First-principles data

With DFT-r2SCAN, we obtain for a N–vacancy defect pair (NO–VZn) in zinc oxide ZnO (charge -2, Cs symmetry, local vibrational mode: the 2nd highest of 3, mainly a stretch of Zn-N) (remark: its lab check passed, but had no case like this) a harmonic ¹⁴N → ¹⁵N isotope shift for the defect N atom of -18.4 cm-1.

Calculations on a C–La defect pair (CO–LaHf) in ordered Hf₀.₅Zr₀.₅O₂ (space group Pc, monoclinic) (polar orthorhombic phase, Hf and Zr in alternate (001) planes, charge -1, at a 4-fold site of O, C1 symmetry, local vibrational mode: the only one, an asymmetric Zr-C-Hf stretch) with DFT-r2SCAN (remark: its lab check passed, but had no case like this) yield a Δω_harm (¹²C→¹³C at defect C) of -28.2 cm-1.

Calculations on a Ti–H defect pair (Ti_Hf–Hᵢ) in hafnium oxide HfO₂ (space group Pca2₁, orthorhombic) (charge -2, C1 symmetry, local vibrational mode: the 2nd highest of 3) with DFT-r2SCAN yield a change in harmonic wavenumber upon deuteration at the defect's H site of -395.3 cm-1 and a harmonic H/D frequency ratio with the defect's H replaced by D of 1.393.

Calculations on Mg on In's site next to Si on In's site in zinc-blende InP (space group F-43m) (charge 0, Cs symmetry, local vibrational mode: the 7th highest of 12 found about its light atoms, mostly of atoms other than the defect's Si and Mg, in a phonon gap) with DFT-r2SCAN (remark: its lab check passed, but had no case like this; further local modes may be missing) yield a change in harmonic vibrational wavenumber when magnesium-26 replaces magnesium-24 in the defect center of -0.5 cm-1.

Calculations on an O–H defect pair (O_Se–Hᵢ) in 2H-WSe₂ (2H polytype, at the measured lattice, charge 0, C3v symmetry, local vibrational mode: the highest of 4, mainly a stretch of O-H) with DFT-r2SCAN (remark: a nearby empty level may soften the modes too much) yield a change in harmonic wavenumber upon deuteration at the defect's H site of -898.5 cm-1, a harmonic H/D frequency ratio with the defect's H replaced by D of 1.372 and a harmonic ¹⁶O → ¹⁸O isotope shift for the defect O atom of -11.2 cm-1.

Calculations on a C–H defect pair (C_As–Hᵢ) in aluminum arsenide AlAs (charge -2, C2v symmetry, local vibrational mode: the 2nd highest of 14) with DFT-r2SCAN yield a change in harmonic wavenumber upon deuteration at the defect's H site of -341.2 cm-1, a harmonic H/D frequency ratio with the defect's H replaced by D of 1.381 and a Δω_harm (¹²C→¹³C at defect C) of -1.1 cm-1.

Calculations on an Y–H defect pair (Y_La–Hᵢ) in hexagonal La₂O₃ (charge +1, C1 symmetry, local vibrational mode: the highest of 3, mainly a stretch of O-H) with DFT-r2SCAN (remark: rough, as the stretch pulls hard on its neighbours) yield a change in harmonic wavenumber upon deuteration at the defect's H site of -915.5 cm-1, a harmonic H/D frequency ratio with the defect's H replaced by D of 1.371 and a harmonic wavenumber shift Δν for ¹⁸O-for-¹⁶O substitution at one oxygen atom 0.98 Å from the defect's hydrogen of -11.8 cm-1.

Calculations on a vacancy–H defect pair (V_S–Hᵢ) in 2H-MoS₂ (2H polytype, at the measured lattice, charge +1, C3v symmetry, local vibrational mode: the highest of 2) with DFT-r2SCAN yield a change in harmonic wavenumber upon deuteration at the defect's H site of -306.2 cm-1 and a harmonic H/D frequency ratio with the defect's H replaced by D of 1.408.

Calculations on a Hf–O defect pair (Hf_In–Oᵢ) in cubic In₂O₃ (charge -1, C1 symmetry, local vibrational mode: the highest of 5) with DFT-r2SCAN (remark: its lab check passed, but had no case like this) yield a harmonic ¹⁶O → ¹⁸O isotope shift for the defect O atom of -11.9 cm-1 and a ν_harm(¹⁸O) − ν_harm(¹⁶O) for substitution of one oxygen atom 2.49 Å from the O of the defect of -11.4 cm-1.

With DFT-r2SCAN, we obtain for an Al–Sn defect pair (AlSi–SnSi) in low quartz (SiO₂) (charge 0, C1 symmetry, local vibrational mode: the only one, mostly of atoms other than the defect's Al, in a phonon gap) (remark: its lab check passed, but had no case like this) a harmonic wavenumber shift Δν for ¹⁸O-for-¹⁶O substitution at one oxygen atom 1.74 Å from the defect's aluminum of -37.9 cm-1.

Calculations on S on As's site next to a vacancy of Ga in zinc-blende GaAs (space group F-43m) (charge -2, C3v symmetry, local vibrational mode: the only one, 2-fold degenerate) with DFT-r2SCAN (remark: may lie within the host's longitudinal optical band) yield a harmonic frequency shift Δω for ³⁴S relative to ³²S at the defect's sulfur site of -6.2 cm-1.

Calculations on a vacancy–H defect pair (V_Ge–Hᵢ) in α-quartz GeO₂ (charge -3, C1 symmetry, local vibrational mode: the 3rd highest of 3, mostly of atoms other than the defect's H, in a phonon gap) with DFT-r2SCAN (remark: its lab check passed, but had no case like this) yield a harmonic wavenumber shift Δν for ¹⁸O-for-¹⁶O substitution at one oxygen atom 1.05 Å from the defect's hydrogen of -33.4 cm-1.